DFT results

| compound | symmetry | case | functional | remark | formation energy E$_f$ [eV] |
|---|---|---|---|---|---|
| Zr$_4$IrGa | P4/mcc | neutral Zr-on-Ga antisite, 24-atom cell, from the pure elements | PBEsol | - | 2.0 |
| In2GaAl4As7 | R3m | neutral Ga interstitial, 42-atom cell, from the pure elements | MACE-MPA-0 (machine-learned potential) | - | 2.2 |
| CrCo7 | Fm-3m | neutral Cr vacancy, 32-atom cell, Cr-rich | PET-OMat-S (machine-learned potential) | - | 1.4 |
| Hg$_3$Zn$_5$S$_8$ | Pm | neutral Hg-on-Zn antisite (site 2 of 5), 32-atom cell, from the pure elements | AM05 | doubtful: it includes the strain energy of another functional's geometry | 0.7 |
| MgCd$_5$S$_6$ | R3 | neutral S vacancy defect (site 3 of 4), 24-atom cell, from the pure elements | r2SCAN+D3(BJ) | - | 3.2 |
| Hf$_6$Al$_2$N | Fm$\bar{3}$m | neutral C at an interstitial site, 36-atom cell, from the pure elements | r²SCAN | - | -0.9 |
| NaSr2LaS4 | P2/m | neutral S vacancy (next to 1 La, 2 Na and 3 Sr), 32-atom cell, from the pure elements | HSE06 | doubtful: it includes the strain energy of another functional's geometry | 4.7 |
| PdTe (palladium monotelluride) | R$\bar{3}$m | neutral Te vacancy defect, 28-atom cell, Te-rich | rVV10 | doubtful | 1.5 |
| RhHg2 | P4/mmm | neutral Hg vacancy, 24-atom cell, Rh-rich | LDA | doubtful: it includes the strain energy of another functional's geometry | 2.3 |
| NaAg$_2$AlF$_6$ | R$\bar{3}$ | neutral Li at an interstitial site, 30-atom cell, from the pure elements | LDA | doubtful: it includes the strain energy of another functional's geometry | -1.1 |
| Mg$_3$Cd$_3$S$_2$Te$_4$ | P1 | neutral Te-on-Cd antisite (site 1 of 3), 36-atom cell, from the pure elements | r²SCAN | - | 2.6 |
| Ti2Nb3CN4 | P-6m2 | neutral Ti vacancy, 40-atom cell, from the pure elements | r²SCAN | - | 3.5 |
| Sr3Mg2Au4Ga2 | P-3m1 | neutral Au vacancy (4-fold site), 33-atom cell, from the pure elements | SevenNet-l3i5 (machine-learned potential) | - | 1.6 |
| CrNi14Ga | P4/mmm | neutral Ga-on-Ni antisite (site 2 of 5), 32-atom cell, from the pure elements | r2SCAN+rVV10 | - | -1.2 |
| Y$_2$Ta$_2$C$_3$ | P$\bar{1}$ | neutral Y-on-Ta antisite, 35-atom cell, from the pure elements | MACE-MPA-0 (machine-learned potential) | - | 1.1 |
| Hg5SSeTe3 | Cm | neutral S-on-Te antisite (S_{Te}) (site 2 of 3), 30-atom supercell, elemental reference states | vdW-DF-C09 | doubtful: it includes the strain energy of another functional's geometry | -0.4 |
| YMn2Ge2 | I4/mmm | neutral Ge vacancy, 25-atom cell, from the pure elements | PBEsol | - | 3.3 |
| GaAl2N3 | C2/m | neutral N vacancy (site 1 of 4), 48-atom cell, from the pure elements | SevenNet-0+D3(BJ) (machine-learned potential) | - | 5.6 |
| scheelite-type UGeO$_4$ | - | neutral Ge-on-U antisite, 24-atom cell, from the pure elements | PBEsol | - | 5.1 |
| InAlPAs | I2$_1$2$_1$2$_1$ | neutral F at an interstitial site, 32-atom cell, from the pure elements | LDA | doubtful: it includes the strain energy of another functional's geometry | -2.5 |
| AuCoO$_2$ | P6$_3$/mmc | neutral H at an interstitial site, 32-atom cell, from the pure elements | HSE06 | doubtful: it includes the strain energy of another functional's geometry | 1.5 |
| Ga$_7$AlP$_8$ | Pm | neutral Ga vacancy defect (site 3 of 5), 32-atom cell, from the pure elements | HSE06 | doubtful: it includes the strain energy of another functional's geometry | 5.1 |
| Ti$_3$SiO$_8$ | Pm | neutral O vacancy defect (site 3 of 8), 24-atom cell, from the pure elements | r²SCAN | doubtful: it includes the strain energy of another functional's geometry | 6.0 |
| Hf$_2$TaNb$_3$N$_6$ | P3m1 | neutral Nb vacancy defect (site 1 of 3), 48-atom cell, from the pure elements | r²SCAN | - | 2.8 |
| AsP | P3m1 | neutral P vacancy, 36-atom cell, As-rich | rVV10 | - | 1.3 |
| Pb$_2$CdSe$_2$Te | P$\bar{3}$m1 | neutral H at an interstitial site, 24-atom cell, from the pure elements | SCAN | doubtful: it includes the strain energy of another functional's geometry | 1.4 |
| ScIn2S4 | Imma | neutral Cu interstitial, 28-atom cell, from the pure elements | PBEsol | - | 0.1 |
| TaWSSe$_3$ | P3m1 | neutral Ta vacancy defect (next to 6 Se), 36-atom cell, from the pure elements | r2SCAN+rVV10 | - | 4.5 |
| Sn$_4$S$_3$Se$_3$Te$_2$ | Pm | neutral Sn vacancy defect (next to 2 S and 4 Se), 24-atom cell, from the pure elements | r2SCAN+D3(BJ) | doubtful: a reported test of magnetic order or of stability may not show what is said of it | 3.5 |
| Ga$_4$AlAsSb$_4$ | Cm | neutral Sb-on-Ga antisite (site 2 of 4), 30-atom cell, from the pure elements | LAK | doubtful: it includes the strain energy of another functional's geometry | 2.6 |
| Fe$_6$PdNi$_5$ | Cmmm | neutral Fe vacancy defect (next to 4 Fe, 6 Ni and 2 Pd), 36-atom cell, from the pure elements | r²SCAN | - | 1.7 |
| V$_{13}$Cr$_3$ | Amm2 | neutral H at an interstitial site, 32-atom cell, Cr-rich | r²SCAN | - | -0.5 |